Calculated properties

* substitutional boron on an titanium site in a-TiN, averaged over the different sites: RPBE on r2SCAN geometries (remark: not checked against measurements; a learned potential made the glass) E_f of the substitutional defect relative to bulk B and bulk Ti 2.53 eV
* one aluminum atom incorporated on the silicon sublattice in the outermost plane of the silicon-terminated (021) face of ZrSi2, axes c < a < b: RPBE on rescaled rev-vdW-DF2 geometries (remark: the same calculation in rev-vdW-DF2 missed its lab check on pure metals) reaction energy ΔE for host + Al(s) → Al-substituted host + Si(s) 0.56 eV, segregation energy relative to the equivalent site 5.6 Å below the surface (negative if this site is favored) 0.04 eV
* single Sn-for-Rh substitution 0.8 Å deep in Si-terminated RhSi(011) (MnP prototype), tin atom shifts off its nominal site on relaxing, crystal axes b < a < c: rev-vdW-DF2 (remark: this method missed its lab check on pure metals) energy to substitute tin for rhodium, with solid α-tin and solid rhodium as reservoirs 1.25 eV
* one C atom filling a single Si vacancy in the uppermost plane of the Co/Si-terminated CoSi2 (110) facet, C moves off-site on relaxation: BEEF-vdW on rescaled rev-vdW-DF2 geometries (remark: the same calculation in rev-vdW-DF2 missed its lab check on pure metals) E_sub (C from CH4(g) − 2 H2(g), Si to Si(s)) 3.43 eV, segregation energy relative to the equivalent site 3.8 Å below the surface (negative if this site is favored) -0.39 eV
* I in place of one Ni atom in the top plane of the ferromagnetic Ni(111) surface, I relaxes off the site: BEEF-vdW on rescaled rev-vdW-DF2 geometries (remark: the same calculation in rev-vdW-DF2 missed its lab check on pure metals) ΔE_sub for μ(I) = E(HI gas) − ½ E(H2 gas) and μ(Ni) = E(FM solid Ni) -1.05 eV, segregation energy relative to the equivalent site 4.0 Å below the surface (negative if this site is favored) -3.39 eV
* single In-for-Al substitution in the surface plane of NiAl(110) with mixed Al/Ni termination: BEEF-vdW on rescaled rev-vdW-DF2 geometries (remark: the same calculation in rev-vdW-DF2 missed its lab check on pure metals) substitutional incorporation energy (In source: gaseous InH3 minus 3/2 H2, Al sink: crystalline Al) -1.73 eV, segregation energy relative to the equivalent site 4.2 Å below the surface (negative if this site is favored) -1.35 eV
* Mg substituting for one Si atom at a depth of 4.4 Å in Si-terminated tetragonal MoSi2(112): rev-vdW-DF2 (remark: this method missed its lab check on pure metals) reaction energy ΔE for host + Mg(s) → Mg-substituted host + Si(s) 1.38 eV
* one palladium atom replacing silicon in the outermost plane of the silicon-terminated (111) face of TiSi2 in the C54 structure, shortest axis a, longest axis c: RPBE on rescaled rev-vdW-DF2 geometries (remark: the same calculation in rev-vdW-DF2 missed its lab check on pure metals; the clean surface is partly reconstructed; metastable, as the impurity lies lower away from the site) reaction energy ΔE for host + Pd(s) → Pd-substituted host + Si(s) 0.20 eV, segregation energy relative to the equivalent site 4.4 Å below the surface (negative if this site is favored) -0.44 eV
* Si_Ni in NiSi(010) (Ni/Si termination, site depth 1.6 Å), indexed with b < a < c: rev-vdW-DF2 (remark: this method missed its lab check on pure metals; metastable, as a structure with a displaced host atom lies lower) substitution energy of Si for Ni relative to solid Si and ferromagnetic bulk Ni 1.84 eV, segregation energy relative to the equivalent site 5.0 Å below the surface (negative if this site is favored) -0.74 eV
* substitutional Al at the W site 1.2 Å below the Si-terminated (112) surface of tetragonal WSi2: rev-vdW-DF2 (remark: this method missed its lab check on pure metals) reaction energy ΔE for host + Al(s) → Al-substituted host + W(s) 1.99 eV, segregation energy relative to the equivalent site 5.1 Å below the surface (negative if this site is favored) -0.21 eV
* ferromagnetic Co(0001) slab with one As-for-Co substitution 1.9 Å below the surface: rev-vdW-DF2 (remark: this method missed its lab check on pure metals) As-for-Co substitutional energy with μ(As) = E(AsH3, gas) − (3/2)E(H2, gas) and μ(Co) = E(FM bulk Co) per atom -0.56 eV, segregation energy relative to the equivalent site 4.0 Å below the surface (negative if this site is favored) 0.24 eV
* Ga in place of one Si atom in the top plane of the Si-terminated Mo3Si(110) surface: r2SCAN+rVV10 on rescaled rev-vdW-DF2 geometries (remark: the same calculation in rev-vdW-DF2 missed its lab check on pure metals) substitutional incorporation energy (Ga source: gaseous GaH3 minus 3/2 H2, Si sink: crystalline Si) -1.12 eV, segregation energy relative to the equivalent site 3.2 Å below the surface (negative if this site is favored) -0.07 eV
* one Ta atom filling a monovacancy 2.4 Å beneath the Al(111) surface: r2SCAN+rVV10 on rescaled rev-vdW-DF2 geometries (remark: the same calculation in rev-vdW-DF2 missed its lab check on pure metals) reaction energy ΔE for host + Ta(s) → Ta-substituted host + Al(s) -0.62 eV, segregation energy relative to the equivalent site 4.7 Å below the surface (negative if this site is favored) 0.33 eV
* Cu substituting for one Al atom at a depth of 2.2 Å in Al/Ir-terminated IrAl(110): RPBE on rescaled rev-vdW-DF2 geometries (remark: the same calculation in rev-vdW-DF2 missed its lab check on pure metals) reaction energy ΔE for host + Cu(s) → Cu-substituted host + Al(s) 2.25 eV, segregation energy relative to the equivalent site 4.4 Å below the surface (negative if this site is favored) 0.24 eV
* W in place of one Ir atom 2.2 Å below the Ir(111) surface: BEEF-vdW on rescaled rev-vdW-DF2 geometries (remark: the same calculation in rev-vdW-DF2 missed its lab check on pure metals) reaction energy ΔE for host + W(s) → W-substituted host + Ir(s) -1.72 eV, segregation energy relative to the equivalent site 4.4 Å below the surface (negative if this site is favored) -0.49 eV
* one arsenic atom incorporated on the silicon sublattice in the outermost plane of the silicon-terminated (10-12) face of NbSi2: rev-vdW-DF2 (remark: this method missed its lab check on pure metals) substitutional incorporation energy (As source: gaseous AsH3 minus 3/2 H2, Si sink: crystalline Si) -1.65 eV, segregation energy relative to the equivalent site 4.1 Å below the surface (negative if this site is favored) -1.08 eV